orthorhombic ordered Ta0.5Nb0.5W6 (space group Cmmm, #65) | r2SCAN | energy of mixing from NbW6 and TaW6 in the Fmmm structure: 0.041 meV/atom